amorphous InGaZnO4 generated with a cooling rate of 3 K/ps, O atom (bonded to 1 In, 1 Ga and 1 Zn at 1.87 to 2.12 Å), defect-free quenched configuration #5
functional: HSE06 on r2SCAN geometries
remark: such values missed their lab check; a learned potential made the glass
¹⁷O quadrupolar coupling constant C_Q: 4.28 MHz

amorphous In-Ga-Zn oxide (In:Ga:Zn = 5:1:6), O atom (of a hydroxyl; neighbours Zn at 2.04 Å (which has 5 O), Zn at 2.09 Å (4 O), In at 2.22 Å (6 O); H at 1.011 Å; 1.01 Å from the defect) at an O vacancy holding two H (charge +2; as one H on metal and a hydroxyl; the missing O was bonded to 2 In and 1 Ga; nearest metals Ga at 1.7 Å, In at 2.1 Å, Zn at 3.2 Å, In at 3.3 Å and Zn at 3.4 Å)
functional: DFT (r2SCAN)
remark: such values missed their lab check; a learned potential made the glass
¹⁷O quadrupolar coupling constant C_Q: -3.37 MHz
EFG asymmetry parameter η: 0.62

a-InGaZnO (In:Ga:Zn = 2:1:3), O atom (bonded to 2 In, 1 Ga and 1 Zn at 2.02 to 2.25 Å), defect-free quenched configuration #2
functional: LAK on r2SCAN geometries
remark: such values missed their lab check; a learned potential made the glass
¹⁷O quadrupolar coupling constant C_Q: -1.85 MHz

a-InGaZnO (In:Ga:Zn = 10:1:1), O atom (bonded to 3 In and 1 Ga; 2.87 Å from the defect) at an O vacancy holding one H (charge +1; as H on metal; the missing O was bonded to 2 In and 1 Ga; nearest metals Ga at 2.0 Å, In at 2.4 Å, In at 2.7 Å, In at 3.1 Å and In at 3.3 Å)
functional: LAK on r2SCAN geometries
remark: such values missed their lab check; a learned potential made the glass
¹⁷O quadrupolar coupling constant C_Q: -2.27 MHz

a-InGaZnO (In:Ga:Zn = 1:3:2), O atom (bonded to 1 In and 2 Ga; to 2 Ga without the defect; 2.57 Å from the defect) at an O vacancy holding one H (charge -1; as H on metal; the missing O was bonded to 2 In and 1 Ga; nearest metals In at 1.4 Å, In at 1.8 Å, Ga at 2.3 Å, Zn at 3.4 Å and Zn at 3.4 Å)
functional: HSE06 on r2SCAN geometries
remark: such values missed their lab check; a learned potential made the glass; metals trap two of the electrons, and in HSE06 such forms are almost never as stable as charge +1
¹⁷O quadrupolar coupling constant C_Q: 4.34 MHz

amorphous In-Zn oxide (In:Zn = 5:1), O atom (bonded to 2 In and 1 Zn at 1.93 to 2.03 Å), defect-free, quenched sample 1
functional: r2SCAN with semicore states
remark: such values missed their lab check; a learned potential made the glass
¹⁷O quadrupolar coupling constant C_Q: 5.29 MHz

amorphous In-Ga-O with In:Ga = 1:1, O atom (bonded to 2 In and 1 Ga; to 3 In and 1 Ga without the defect; 1.67 Å from the defect) at an O vacancy (charge +2; the missing O was bonded to 3 In; nearest metals In at 1.9 Å, In at 2.3 Å, In at 2.4 Å, In at 3.1 Å and Ga at 3.2 Å)
functional: LAK on r2SCAN geometries
remark: such values missed their lab check; a learned potential made the glass; the sign means little, as η is near 1
¹⁷O quadrupolar coupling constant C_Q: -4.23 MHz

amorphous In-Ga-Zn oxide (In:Ga:Zn = 4:2:3), O atom (bonded to 1 In and 2 Ga at 1.85 to 2.08 Å), defect-free, quenched sample 1
functional: LAK on r2SCAN geometries
remark: such values missed their lab check; a learned potential made the glass
¹⁷O quadrupolar coupling constant C_Q: 5.28 MHz

a-InGaZnO (In:Ga:Zn = 3:1:2), O atom (bonded to 3 In; 3.27 Å from the defect) at an O vacancy holding two H (charge 0; as two H on metals; the missing O was bonded to 4 In; nearest metals In at 1.9 Å, In at 2.2 Å, In at 2.4 Å, In at 2.4 Å and Ga at 3.4 Å)
functional: DFT (r2SCAN)
remark: such values missed their lab check; a learned potential made the glass
¹⁷O quadrupolar coupling constant C_Q: 5.89 MHz
EFG asymmetry parameter η: 0.39

amorphous In-Zn oxide (In:Zn = 1:1), O atom (neighbours Zn at 2.00 Å (which has 3 O), Zn at 2.02 Å (5 O), In at 2.06 Å (5 O), In at 2.14 Å (5 O); 2.75 Å from the defect) at an O vacancy holding one H (charge +1; as H on metal; the missing O was bonded to 3 In and 1 Zn; nearest metals Zn at 1.9 Å, In at 2.2 Å, In at 2.6 Å, In at 2.7 Å and Zn at 2.7 Å)
functional: LAK on r2SCAN geometries
remark: such values missed their lab check; a learned potential made the glass
¹⁷O quadrupolar coupling constant C_Q: -2.28 MHz
EFG asymmetry parameter η: 0.76

a-InGaZnO (In:Ga:Zn = 1:1:2), O atom (bonded to 1 In and 3 Zn; 3.43 Å from the defect) at interstitial H (charge -1; as a hydroxyl; nearest metals Ga at 2.3 Å, Zn at 2.4 Å, Zn at 2.5 Å, Zn at 2.5 Å and In at 3.1 Å)
functional: DFT (r2SCAN)
remark: such values missed their lab check; a learned potential made the glass; it may ionize in a larger cell; metals trap two of the electrons, and in HSE06 such forms are almost never as stable as charge +1
¹⁷O quadrupolar coupling constant C_Q: -2.04 MHz
EFG asymmetry parameter η: 0.89

amorphous In-Ga-O with In:Ga = 3:1, O atom (bonded to 3 In and 1 Ga at 1.85 to 2.62 Å), defect-free quenched configuration #3
functional: HSE06 on r2SCAN geometries
remark: such values missed their lab check; a learned potential made the glass
¹⁷O quadrupolar coupling constant C_Q: 5.09 MHz

a-InGaZnO (In:Ga:Zn = 2:2:1), O atom (bonded to 1 In, 1 Ga and 1 Zn; 2.56 Å from the defect) at interstitial H (charge -1; as H on metal; nearest metals In at 1.8 Å, In at 1.9 Å, Ga at 2.7 Å, Ga at 3.2 Å and In at 3.4 Å)
functional: HSE06 on r2SCAN geometries
remark: such values missed their lab check; a learned potential made the glass; usually not the lowest form at this charge
¹⁷O quadrupolar coupling constant C_Q: 5.97 MHz